Calculated properties

hexagonal La2O3 [P-3m1], Zr–O defect pair (Zr_La–O_i), charge +1, at a 6-fold site of O, C1 symmetry, local vibrational mode: the only one found about its light atoms, mainly a stretch of O-O
functional: HSE06 at r2SCAN's lattice
remark: its lab check passed, but had no case like this
harmonic wavenumber: 1008 cm-1

low-cristobalite SiO2(101) (single-silanol coverage: 4.9 nm⁻²), band of the O-H stretch of weakly hydrogen-bonded OH bonded to Si (the lower in wavenumber of 2 such; one mode per cell) at the reacting site after the step O-H* + MoCl5 → O-MoCl4* + HCl, 1.6 nm² cell
functional: r2SCAN+rVV10
remark: such values missed their lab check in r2SCAN+rVV10; the product may have lower forms
harmonic wavenumber: 3672 cm-1
harmonic wavenumber with D in place of H: 2675 cm-1

alpha-SnO [P4/nmm], vacancy–H defect pair (Vac_O–H_i), charge +1, Cs but nearly D2d symmetry, local vibrational mode: the 2nd highest of 3
functional: r²SCAN
remark: the H fills the vacancy; less sure, as it changed much in a smaller cell
harmonic wavenumber: 855 cm-1
harmonic wavenumber (D in place of the defect's H): 628 cm-1

Ge(001)-2×1 with all other surface sites capped by H, band of the symmetric B-H stretch of BH2 bonded to two Ge (one mode per cell) at the reacting site after the step B2H6(g) → BH3* + BH3(g) (at the two atoms of one dimer (bare Ge and bare Ge)), 2.6 nm² cell
functional: r2SCAN+rVV10
remark: the product may have lower forms
harmonic wavenumber: 2520 cm-1
anharmonic wavenumber (Morse estimate): 2417 cm-1
harmonic wavenumber with D in place of H: 1817 cm-1

2H-WSe2 [P63/mmc], O on Se's site next to P on Se's site, 2H polytype, at the measured lattice, charge -1, C3v symmetry, local vibrational mode: the 2nd highest of 5, 2-fold degenerate
functional: HSE06
harmonic wavenumber: 488 cm-1

pristine Ir(111), band of the symmetric C-H stretch of CH3 bonded to N (5 modes per cell) at the reacting site after the step Hf(NMe2)4 → Hf(NMe2)3* + NMe2*, 1.0 nm² cell
functional: PBEsol
remark: such values missed their lab check in r2SCAN+rVV10; the product may have lower forms
harmonic wavenumber (intensity-weighted mean): 2837 cm-1

pristine Ru(0001), band of the C-C stretch of CH3 bonded to C (the 3rd highest in wavenumber of 4 such; one mode per cell) at the reacting site after the step SiH3(NiPr2) → SiH3* + NiPr2*, 1.0 nm² cell
functional: r2SCAN+rVV10
remark: such values missed their lab check in r2SCAN+rVV10; the product may have lower forms
harmonic wavenumber: 843 cm-1
harmonic wavenumber with D in place of H: 719 cm-1

β-Si3N4(0001) with 6.0 OH and 6.0 NH per nm², band of the antisymmetric Si-O stretch of O bonded to two Si (one mode per cell) at the reacting site after the step O-H* + SiMe3(NMe2) → O-SiMe3* + HNMe2, 1.5 nm² cell
functional: PBEsol
remark: such values missed their lab check in r2SCAN+rVV10; the product may have lower forms
harmonic wavenumber: 1005 cm-1

clean a-InGaZnO4, band of the Al-O stretch of O bonded to Al and Ga (mixed with the Ga-O stretch of O bonded to Al and Ga; one mode per cell) at the reacting site after the step AlMe2* → AlMe* + Me* (earlier: AlMe3 monomer dissociates at its bond to Me), 1.2 nm² cell
functional: PBEsol
remark: such values missed their lab check in r2SCAN+rVV10; one small patch, and a learned potential made the glass; the product may have lower forms
harmonic wavenumber: 922 cm-1

ZB GaAs, C in an interstitial position (C_i), charge +1, C2v symmetry, local vibrational mode: the highest of 2, mainly a stretch of Ga-C
functional: r²SCAN
harmonic wavenumber: 759 cm-1
harmonic wavenumber (64-site cell, one k-point): 751 cm-1
harmonic wavenumber (¹³C in place of ¹²C at the defect's C): 732 cm-1

amorphous HfO2 with 6.7 OH per nm², band of the Hf-O stretch of OH bonded to Hf (mixed with the bend of OH bonded to Hf; 2 modes per cell) at the reacting site before the step O-H* + HfCl4 → O-HfCl3* + HCl, 1.2 nm² cell
functional: r2SCAN+rVV10
remark: such values missed their lab check in r2SCAN+rVV10; one small patch, and a learned potential made the glass
harmonic wavenumber (intensity-weighted mean): 567 cm-1

(0001)-oriented α-Al2O3 with a hydroxylated surface (15.3 bridging OH sites/nm²), band of the antisymmetric C-H stretch of CH3 bonded to C (mixed with the C-H stretch of CH2 bonded to two C; 2 modes per cell) at the reacting site after the step O-H* + Si(nPr)Cl3 → O-Si(nPr)Cl2* + HCl, 1.4 nm² cell
functional: PBEsol
remark: such values missed their lab check in r2SCAN+rVV10; the product may have lower forms
harmonic wavenumber (intensity-weighted mean): 2996 cm-1